Calculated properties

r²SCAN gives VCu2KSe4 (No. 40) (remark: signs depend on the cell's orientation) a piezo constant e15 of 0.61 C/m2, a piezo constant e24 of 0.08 C/m2, a piezo constant e31 of 0.07 C/m2, a piezo constant e32 of 0.04 C/m2 and a piezo constant e33 of 0.15 C/m2. r²SCAN gives half-Heusler GaPtTa (remark: signs depend on the cell's orientation) a piezo constant e14 of 0.26 C/m2. r²SCAN predicts that GaPOS3 (P1) (remark: signs depend on the cell's orientation) has a piezo constant e11 of 0.07 C/m2, a piezo constant e12 of 0.09 C/m2, a piezo constant e13 of 0.02 C/m2, a piezo constant e14 of 0.03 C/m2, a piezo constant e15 of -0.02 C/m2 and a piezo constant e16 of -0.01 C/m2. r2SCAN+rVV10 and r2SCAN predicts that BeCd4Se5 (No. 82) (remark: signs depend on the cell's orientation) has a piezo constant e14 of 0.17 C/m2, a piezo constant e15 of 0.11 C/m2, a piezo constant e31 of 0.13 C/m2 and a piezo constant e36 of 0.16 C/m2. r2SCAN+rVV10 and r2SCAN gives C2H2O4Pb (P212121) (remark: signs depend on the cell's orientation) a piezo constant e14 of -0.10 C/m2, a piezo constant e25 of 0.09 C/m2 and a piezo constant e36 of -0.33 C/m2. r2SCAN+U+rVV10 and HSE06 predicts that γ-FeO2H (No. 36) (remark: signs depend on the cell's orientation) has a piezo constant e15 of 0.04 C/m2, a piezo constant e24 of 0.77 C/m2, a piezo constant e31 of 0.30 C/m2, a piezo constant e32 of 0.69 C/m2 and a piezo constant e33 of 0.58 C/m2. r2SCAN+rVV10 and r2SCAN gives GaInCu2Te2Se2 (No. 5) (remark: signs depend on the cell's orientation) a piezo constant e14 of -0.03 C/m2, a piezo constant e16 of 0.01 C/m2, a piezo constant e21 of 0.00 C/m2, a piezo constant e22 of 0.01 C/m2, a piezo constant e23 of -0.03 C/m2 and a piezo constant e25 of -0.01 C/m2. r²SCAN gives Y(HCO2)3 (No. 160) (remark: signs depend on the cell's orientation) a piezo constant e15 of -0.15 C/m2, a piezo constant e22 of 0.20 C/m2, a piezo constant e31 of -0.06 C/m2 and a piezo constant e33 of -0.35 C/m2. r²SCAN gives BiAgY2O6 (No. 146) (remark: signs depend on the cell's orientation) a piezo constant e11 of -0.06 C/m2, a piezo constant e14 of 0.11 C/m2, a piezo constant e15 of 0.07 C/m2, a piezo constant e22 of 0.00 C/m2, a piezo constant e31 of -0.83 C/m2 and a piezo constant e33 of -1.46 C/m2. r2SCAN+rVV10 and r2SCAN predicts that BaSe2S (No. 113) (remark: signs depend on the cell's orientation) has a piezo constant e14 of -0.30 C/m2 and a piezo constant e36 of -0.35 C/m2. r2SCAN+U and HSE06 gives RhPdCo2O6 (No. 146) (remark: signs depend on the cell's orientation) a piezo constant e11 of -0.31 C/m2, a piezo constant e14 of -0.11 C/m2, a piezo constant e15 of -0.27 C/m2, a piezo constant e22 of -0.09 C/m2, a piezo constant e31 of -0.26 C/m2 and a piezo constant e33 of 0.11 C/m2. r²SCAN predicts that CuAgLa2O2Te2 (No. 115) (remark: signs depend on the cell's orientation) has a piezo constant e15 of 0.74 C/m2 and a piezo constant e31 of 0.15 C/m2. r2SCAN+rVV10 and r2SCAN predicts that In2ZnTe4 (No. 121) (remark: signs depend on the cell's orientation) has a piezo constant e14 of -0.14 C/m2 and a piezo constant e36 of -0.18 C/m2. r2SCAN+U and HSE06 gives Ca2CrO7P (No. 8) (remark: signs depend on the cell's orientation) a piezo constant e11 of 0.51 C/m2, a piezo constant e12 of -0.05 C/m2, a piezo constant e13 of 0.01 C/m2, a piezo constant e15 of -0.26 C/m2, a piezo constant e24 of 0.47 C/m2 and a piezo constant e26 of -0.35 C/m2. r2SCAN+rVV10 and r2SCAN gives Sn2CdMgAs4 (No. 82) (remark: signs depend on the cell's orientation) a piezo constant e14 of -0.07 C/m2, a piezo constant e15 of 0.03 C/m2, a piezo constant e31 of 0.02 C/m2 and a piezo constant e36 of -0.01 C/m2. r²SCAN predicts that GaAlN2 (P3m1) (remark: signs depend on the cell's orientation) has a piezo constant e15 of -0.31 C/m2, a piezo constant e22 of 0.05 C/m2, a piezo constant e31 of -0.49 C/m2 and a piezo constant e33 of 1.03 C/m2. r²SCAN gives Ga3LaCaOS6 (No. 4) (remark: signs depend on the cell's orientation) a piezo constant e14 of 0.07 C/m2, a piezo constant e16 of -0.04 C/m2, a piezo constant e21 of -0.15 C/m2, a piezo constant e22 of -0.08 C/m2, a piezo constant e23 of -0.10 C/m2 and a piezo constant e25 of 0.14 C/m2. r2SCAN+rVV10 and r2SCAN gives Al2S3 (No. 36) (remark: signs depend on the cell's orientation) a piezo constant e15 of -0.26 C/m2, a piezo constant e24 of -0.08 C/m2, a piezo constant e31 of -0.24 C/m2, a piezo constant e32 of -0.04 C/m2 and a piezo constant e33 of 0.21 C/m2. r²SCAN predicts that Zn2(BO3)(OH) (P21) (remark: signs depend on the cell's orientation) has a piezo constant e34 of 0.12 C/m2 and a piezo constant e36 of 0.12 C/m2. r2SCAN+rVV10 and r2SCAN gives Ga2CuAgTe2Se2 (No. 5) (remark: signs depend on the cell's orientation) a piezo constant e34 of -0.03 C/m2 and a piezo constant e36 of 0.00 C/m2. r²SCAN predicts that LiKSO4 (No. 159) (remark: signs depend on the cell's orientation) has a piezo constant e11 of 0.09 C/m2, a piezo constant e15 of 0.10 C/m2, a piezo constant e31 of 0.11 C/m2 and a piezo constant e33 of -0.21 C/m2. r2SCAN+rVV10 and r2SCAN gives In3CuP2Te2 (No. 115) (remark: signs depend on the cell's orientation) a piezo constant e15 of 0.01 C/m2 and a piezo constant e31 of 0.00 C/m2. r²SCAN gives NbMgLaCaO6 (No. 8) (remark: signs depend on the cell's orientation) a piezo constant e11 of 0.09 C/m2, a piezo constant e12 of -0.10 C/m2, a piezo constant e13 of -0.25 C/m2, a piezo constant e15 of -0.21 C/m2, a piezo constant e24 of 1.21 C/m2 and a piezo constant e26 of 0.59 C/m2. r2SCAN+rVV10 and r2SCAN gives Bi10Ca2O17 (No. 1) (remark: signs depend on the cell's orientation) a piezo constant e11 of 1.04 C/m2, a piezo constant e12 of 0.65 C/m2, a piezo constant e13 of 0.05 C/m2, a piezo constant e14 of -0.11 C/m2, a piezo constant e15 of -0.04 C/m2 and a piezo constant e16 of 0.53 C/m2. r2SCAN+U and HSE06 predicts that FeTiTaO6 (P42nm) (remark: signs depend on the cell's orientation) has a piezo constant e15 of 0.43 C/m2, a piezo constant e31 of 0.33 C/m2 and a piezo constant e33 of 0.09 C/m2. r2SCAN+U and HSE06 gives CrBaAsO6 (No. 149) (remark: signs depend on the cell's orientation) a piezo constant e14 of 0.01 C/m2 and a piezo constant e22 of -0.06 C/m2. r2SCAN and PBEsol+U gives La3AlCrS7 (P21) (remark: signs depend on the cell's orientation) a piezo constant e14 of 0.11 C/m2, a piezo constant e16 of 0.08 C/m2, a piezo constant e21 of 0.47 C/m2, a piezo constant e22 of -1.04 C/m2, a piezo constant e23 of 0.30 C/m2 and a piezo constant e25 of -0.02 C/m2. r²SCAN gives SrAl2P2O8F2 (No. 19) (remark: signs depend on the cell's orientation) a piezo constant e14 of -0.81 C/m2, a piezo constant e25 of -0.05 C/m2 and a piezo constant e36 of 0.02 C/m2. r²SCAN gives AlInCu2Se3S (No. 1) (remark: signs depend on the cell's orientation) a piezo constant e31 of 0.01 C/m2, a piezo constant e32 of 0.00 C/m2, a piezo constant e33 of 0.00 C/m2, a piezo constant e34 of -0.01 C/m2, a piezo constant e35 of 0.00 C/m2 and a piezo constant e36 of 0.15 C/m2. r2SCAN+rVV10 and r2SCAN predicts that NbOI2 (No. 5) (remark: signs depend on the cell's orientation) has a piezo constant e34 of 0.09 C/m2 and a piezo constant e36 of -0.02 C/m2. r2SCAN+U and HSE06 gives Bi6CoO16S2 (No. 5) (remark: signs depend on the cell's orientation) a piezo constant e14 of 0.11 C/m2, a piezo constant e16 of 0.04 C/m2, a piezo constant e21 of 0.31 C/m2, a piezo constant e22 of 1.35 C/m2, a piezo constant e23 of 0.60 C/m2 and a piezo constant e25 of 0.16 C/m2. r2SCAN+U and HSE06 predicts that PtMnSbO6 (No. 7) (remark: signs depend on the cell's orientation) has a piezo constant e31 of 0.37 C/m2, a piezo constant e32 of 0.39 C/m2, a piezo constant e33 of -0.54 C/m2 and a piezo constant e35 of -0.11 C/m2.